Simulation summary

MEAM (force field) predicts that WNi3 (space group P63/mmc) (+2.4% biaxial strain in the (11-20) plane) has an average volume per atom of 12.1 Å^3/atom.

BEEF-vdW gives GeGaBiSe (space group P3m1) (remark: without LO-TO splitting) a highest phonon wavenumber at q = 0 (without LO–TO splitting) of 259 cm^-1.

PBEsol gives Sr2AgBi (space group P4/mmm, #123) (initial structure: P4/mmm, variant 1) an average volume per atom of 31.2 Å^3/atom.

r²SCAN gives ordered W0.75Mo0.25O3 (space group I4mm, #107) (uniaxial strain ∥ [100]: +2.4%, transverse dimensions constant) an average distance from each atom to its closest neighbor of 1.829 Å, a shortest Mo–X distance (X in the first shell) of 1.723 Å and a longest center-to-vertex distance in the Mo coordination polyhedron of 1.943 Å.

mBEEF gives copper metasilicate (space group Pmma, #51) (remark: not the ground state; doubtful) a m_e* of 2.71 m0.

PET-OMAD-S (machine-learned potential) gives ZnPbHg6Te8 (space group Pm) a frequency of the lowest Γ-point optical mode (negative values denote imaginary frequencies) of 10.68 cm^-1.

rMS-RPBEl predicts that iridium (-1.5% biaxial strain parallel to (110)) has a mean density of states in a window of roughly ±0.2 eV centred on E_F of 0.840 states/eV per atom, a mean magnitude of the group velocity on the Fermi surface of 8.341 10⁵ m/s, a total energy per atom referenced to zero strain of 17.57 meV/atom and an average in-plane stress (tensile positive) of -13.74 GPa.

SevenNet-l3i5 (machine-learned potential) predicts that Mn3S2Te (space group P63mc, #186) has an arithmetic mean of the Voigt and Reuss shear moduli of 12.53 GPa, an isotropic Young's modulus in the Voigt–Reuss–Hill (VRH) scheme of 34.34 GPa, an elastic stiffness coefficient c11 of 62.65 GPa, an elastic stiffness coefficient c12 of 40.48 GPa, an elastic stiffness coefficient c13 of 32.56 GPa and an elastic stiffness coefficient c33 of 61.09 GPa.

PBEsol gives silver phosphate (space group P-43m, #215) a formation energy from the elements of -1.06 eV per atom. Experimentally, Ag3PO4 (P-43n) has a formation enthalpy of -988.31 kJ/mol.

PBEsol predicts that Ga3AsTe3 (space group R3m, #160) has a mean density of states in a window of roughly ±0.2 eV centred on E_F of 0.269 states/eV per atom.

TASK gives Zr3Pd2NiAl3 (space group P-62m, #189) a mean density of states in a window of roughly ±0.2 eV centred on E_F of 0.320 states/eV per atom.

HSE06 predicts that BaTiTe3 (space group P3m1, #156) (remark: doubtful) has a calculated E_g (direct) of 0.782 eV.

MEAM (force field) predicts that Ni5Cu (space group P-6m2, #187) ((0001) plane strained biaxially by +1.5%, remaining dimensions unchanged) has a total energy per atom referenced to zero strain of 6.586 meV/atom and an average in-plane stress (tensile positive) of 6.078 GPa.

r²SCAN predicts that fcc Ar (space group Fm-3m) (at 4.5 GPa) has a m_e* of 0.48 m0. In experiments on Ar (solid, Fm-3m) at ambient pressure, the electron mass is 0.5 m_e (from Wannier series of Xe impurity, impurity exciton spectra).

r2SCAN+D3(BJ) predicts that C2H6Cl5TaTe (space group Cmc21, #36) (pressurized to 3 GPa) (remark: without LO-TO splitting) has a highest phonon wavenumber at q = 0 (without LO–TO splitting) of 3208 cm^-1.

r²SCAN predicts that Rh3PtAl4 (space group R-3m, #166) has a mean density of states in a window of roughly ±0.2 eV centred on E_F of 0.632 states/eV per atom.

PBEsol predicts that KCuPS4 (space group I-4, #82) has a formation energy from the elements of -0.46 eV per atom.

HISS gives CoNi4Cu3 (space group Cmmm, #65) (cell parameters taken from CoNi4Ag3) a mean density of states in a window of roughly ±0.2 eV centred on E_F of 0.294 states/eV per atom, a spin polarization near the Fermi level of -8.65 % and a maximum spin magnetic moment on a single atom of 2.045 μ_B.

HSE06+D3(BJ) gives TiPt2S2Se4 (space group P3m1) (at 0.5 GPa) a calculated bandgap energy of 0.00 eV.

rev-vdW-DF2 predicts that Ge6SnSe8 (space group R-3, #148) ([1-100]–[0001] shear strain: +3.6%) has a total energy per atom referenced to zero strain of 0.589 meV/atom and a shear stress of 0.201 GPa.

PBEsol+SOC gives Chevrel-phase UMo6S8 (+3% biaxial strain parallel to (10-10)) a mean density of states in a window of roughly ±0.4 eV centred on E_F of 0.505 states/eV per atom, a maximum spin magnetic moment on a single atom of 1.877 μ_B and a maximum on-site orbital magnetic moment (absolute value) of 3.056 μ_B.

rVV10 gives C9H6FNO3Te (space group P-1, #2) (remark: doubtful: two programs disagree under rVV10) a m_e* of 3.18 m0.

AM05 predicts that Nb2MoAl7Co (space group Cm, #8) has a mean density of states in a window of roughly ±0.4 eV centred on E_F of 0.465 states/eV per atom.

HSE06 predicts that Pu2Rh2In (space group P4/mbm, #127) ([110]–[001] shear strain: +4.5%) has a magnetization M of 2.00 μB/atom.

PET-MAD-S 1.6 (machine-learned potential) predicts that Sc4PAsBi2 (space group Imma, #74) (C2/m ordering, 62% unlike pairs) has a formation energy from the elements of -1.19 eV per atom.

HSE06 gives NaAgTlAlS4 (space group I-4, #82) a m_e* of 0.30 m0.

HSE06 gives Cu2BiScSe4 (space group Pmm2, #25) an average volume per atom of 26.4 Å^3/atom.

MACE-MPA-0+D3(BJ) (machine-learned potential) predicts that La2AsN (space group Fd-3m, #227) has a K_0 of 78 GPa.

HSE06 predicts that Cu2GeSb2 (space group I-42d) (remark: doubtful: it includes the strain energy of another functional's geometry) has a formation energy from the elements of 0.18 eV per atom.

PBEsol gives Y8C2BiSb3 (space group Amm2, #38) an average volume per atom of 25.1 Å^3/atom.

r²SCAN predicts that BaSrBi4O12 (space group C2/m, #12) (-0.8% biaxial strain parallel to (001)) has a m_e* of 0.43 m0.

LDA predicts that HfZr2VSe8 (space group P2/m, #10) has a magnetization M of 0.09 μB/atom.